DFT results

[r2SCAN] Ti impurity at the Σ7 (321)[1̄11] symmetric tilt grain boundary of face-centered cubic Cu, 1 solute atom per 0.96 nm² (remark: only its sign was checked against measurements): Rice-Wang change in the work of separation per solute atom (negative if embrittling) (solute left where the cleavage finds it) = 0.72 eV, change in the work of separation per area (solute left where the cleavage finds it) = 0.12 J/m²
[RPBE] Mg at the bcc Mo Σ3(110) twist grain boundary, 1 solute atom per 0.84 nm² (remark: only its sign in r2SCAN was checked against measurements): Rice-Wang change in the work of separation per solute atom (negative if embrittling) (solute at its most stable site on either fracture surface) = -1.25 eV
[RPBE] Mo at the symmetric [12̄10] tilt grain boundary with (101̄2) boundary plane in hcp Ru, 1 solute atom per 0.69 nm² (remark: only its sign in r2SCAN was checked against measurements): Rice-Wang change in the work of separation per solute atom (negative if embrittling) (solute at its most stable site on either fracture surface) = -0.10 eV